First-principles data

| compound | space group | case | functional | remark | result |
|---|---|---|---|---|---|
| AlN in the flat-layer P6_3/mmc-type hexagonal structure (planarity imposed), with Mg on 8.33% and Zr on 8.33% of cation sites | - | epitaxial constraint: wurtzite-phase (0001), biaxial strain -2%, single quasirandom configuration, Al₄₀Mg₄Zr₄N₄₈ | r2SCAN+rVV10 | - | average Bader charge of Al 2.52 e; average Bader charge of Mg 1.69 e; average Bader charge of Zr 2.29 e; average Bader charge of N -2.43 e |
| CO adsorbed on β-Si3N4(0001) with 6.0 Si-H and 6.0 NH per nm² | - | coverage 0.67 per nm², intact | HSE06-D3//r2SCAN+rVV10 | not checked against measurements | E_slab+ads − E_slab − E_ads,free -0.18 eV |
| amorphous In-Ga-Zn oxide (In:Ga:Zn = 2:1:2) | - | Zn atom (bonded to 4 O at 1.92 to 2.04 Å), defect-free, quenched sample 7 | HSE06 on r2SCAN geometries | such values missed their lab check; a learned potential made the glass | ⁶⁷Zn quadrupole coupling C_Q (eQV_zz/h) -7.2 MHz |
| aqueous conversion of [Bi(CH3N5)(OH)2(H2O)3]⁺ (distorted octahedral, singlet, ligand bound by 1 ring N, protonated at ring N) to [Bi(CH3N5)(OH)2(H2O)]⁺ (seesaw, singlet, ligand bound by 1 ring N, protonated at ring N) | - | balanced by liquid water; ligand, in any protonation state: 5-aminotetrazolate | LC-ωPBE-D3(BJ)/SMD//B3LYP-D4 with no outer waters | not checked against measurements | ΔG⦵ at 25 °C -22.9 kJ/mol |
| amorphous Ga-Zn oxide (Ga:Zn = 1:1) | - | Zn atom (bonded to 4 O; 2.94 Å from the defect) at an O vacancy holding one H (charge +1; as H on metal; the missing O was bonded to 1 Ga and 3 Zn; nearest metals Zn at 1.7 Å, Zn at 2.0 Å, Ga at 2.1 Å, Zn at 2.9 Å and Ga at 3.4 Å) | LAK on r2SCAN geometries | such values missed their lab check; a learned potential made the glass | ⁶⁷Zn quadrupole coupling C_Q (eQV_zz/h) 25.7 MHz |
| TaN | #187 | freestanding 0.72 nm thick membrane with (0001) surface orientation, made, 5-atomic-layer slab, Ta termination on both surfaces, ordered H overlayer adsorbed on the upper one at a coverage of 6.7 atoms/nm², 300 K, current ∥ [11̄00] | PBEsol + non-self-consistent spin-orbit coupling on rescaled r2SCAN geometries | not checked against measurements; functionals differ widely on its moments | ballistic conductance normalised to width 4.44 G₀/nm; ballistic electrical conductance divided by cross-section area 0.479 ×10¹⁵ S/m²; specific ballistic conductance (G/A) divided by its bulk value 25.3; electrical conductivity normalized to the bulk value for the same constant relaxation time 24.5; ballistic conductance normalised by that of the bare film for the same transport direction 0.551 |
| otherwise Cl-passivated Ge(001)-2×1 surface | - | reaction SbH3(g) → SbH2* + H* (dissociative adsorption) at the two atoms of one dimer (bare Ge and bare Ge), 2.56 nm² slab cell | r2SCAN+rVV10 | - | product-state bond length of the newly formed Sb–Ge bond 2.65 Å; product-state bond length of the newly formed H–Ge bond 1.53 Å |
| the reaction CHCHCHCCHCH* + O* → CHCHCCHCHC* + OH* on Rh(100) | - | - | rev-vdW-DF2 | this method missed its lab check | activation energy relative to the separately adsorbed reactants 0.65 eV |
| GaAl₇N₈ | #8 | Pd at the Al position (PdAl), chemically ordered alloy, 2a site, 4 N neighbors, mean bond length 1.90 Å | r2SCAN | - | d_min(Pd–N), q = -1 2.15 Å; palladium displacement from the lattice site in the -1 charge state 0.03 Å; d_min(Pd–N), q = -2 2.17 Å; palladium displacement from the lattice site in the -2 charge state 0.34 Å; d_min(Pd–N), q = -3 2.19 Å; palladium displacement from the lattice site in the -3 charge state 0.41 Å |
| a-GeSe | - | reaction Ge-Ge + NH3 → Ge-NH2 + H-Ge of one molecule with one Ge-Ge bond, at one 2.64 Å bond picked as typical, with the attacked Ge bonded to 2 Se and 1 Ge, and the leaving Ge to 2 Se and 2 Ge at angles of 109°, 111° and 131° to the bond, before the molecule comes | r2SCAN+rVV10 | a learned potential made the glass | QTAIM charge of the attacked Ge center 0.62 e; net atomic charge of the leaving Ge from Bader analysis 0.46 e |
| clean Al(111) | - | O atom (bonded to C and Si, and to Al of the surface) of intact adsorbed Si(OEt)4, areal coverage of 0.91 per square nanometer | r2SCAN ΔSCF on r2SCAN+rVV10 geometries | its lab check passed, but had no case like this | O 1s core-level binding energy (CLBE, Fermi-level reference, aligned to one measured peak) 533.60 eV |
| the second transition state in the aqueous cleavage of the Si-N bond of Si(NH2)F2-NHSiH3 (a cluster model of silicon nitride) by HF with H3PO4 | - | 3 further explicit waters, etchant at 1 mol/L, its parts already together, associative path; at this point: Si-F forms and 2 H transfers | B3LYP-D4/C-PCM | - | r(Si–N_leaving) 1.762 Å; imaginary frequency magnitude 140 cm⁻¹; length of the partially formed Si-F bond 2.320 Å; angle between the forming bond and the leaving-group bond 176 degrees |
| a free-standing (100) film of 6 cation layers cut from polar orthorhombic (Pca21) Hf0.5Zr0.5O2 | - | polar axis c, Hf and Zr in alternate planes, 1×2 cell, bare, doped with 1 La for Hf and 1 F for O per 51 Å² cell, dopants in the second cation layer at the face with the lower vacuum level before doping | r2SCAN+rVV10 | not checked against measurements | mean doping-induced bond-vector change in cation layer 1 from the face with the higher pre-doping vacuum level 0.01 Å; mean doping-induced bond-vector change in cation layer 2 from the face with the higher pre-doping vacuum level 0.01 Å; mean doping-induced bond-vector change in cation layer 3 from the face with the higher pre-doping vacuum level 0.03 Å; mean doping-induced bond-vector change in cation layer 4 from the face with the higher pre-doping vacuum level 0.10 Å; mean doping-induced bond-vector change in cation layer 5 from the face with the higher pre-doping vacuum level 0.32 Å; mean doping-induced bond-vector change in cation layer 6 from the face with the higher pre-doping vacuum level 0.57 Å |
| 3C-SiC | F-43m | Fe on C's site, charge +3, 3 unpaired electrons, Fe relaxed off the site, like an interstitial beside a vacancy, no free-carrier scattering | r2SCAN + T-matrix and Boltzmann transport | this method missed its lab check on dopants that give free carriers; the defect's scattering is probably a little low; leaves out scattering by the defect's spin or reorientation; may not be converged in the phonon mesh | κ_L at 300 K with 1 × 10¹⁷ defects/cm³ 502 W/(m K); lattice thermal conductivity (LTC) with 1 × 10^18 defects/cm^3 at T = 300 K 478 W/(m K); κ_lat(300 K) at a defect concentration of 1×10¹⁹ cm⁻³ 359 W/(m K); 300 K lattice thermal conductivity at a defect density of 1E20 cm-3 181 W/(m K) |
| Ga vacancy (V_Ga) near the heterojunction of pseudomorphic Al₀.₂₅Ga₀.₇₅N with GaN(0001) | - | 1.0 Å from interface 2 into the Al₀.₂₅Ga₀.₇₅N facing the N-polar (0001̄) face of GaN, bonded to 4 N | r2SCAN | one site in one model; the same calculation in HSE06 missed its lab check | effective electron correlation energy, U_eff, of the defect in charge state -1 0.37 eV; effective electron correlation energy, U_eff, of the defect in charge state -2 0.39 eV |
| amorphous In-Ga-Zn oxide (In:Ga:Zn = 2:3:1) | - | Ga atom (bonded to 5 O; 3.67 Å from the defect) at an O vacancy (charge +2; the missing O was bonded to 1 In, 2 Ga and 1 Zn; nearest metals Zn at 2.2 Å, Ga at 2.3 Å, Ga at 2.3 Å, In at 2.5 Å and Ga at 3.3 Å) | HSE06 on r2SCAN geometries | such values missed their lab check; a learned potential made the glass; includes a lasting rearrangement of the glass | ⁷¹Ga quadrupole coupling C_Q (eQV_zz/h) 13.1 MHz |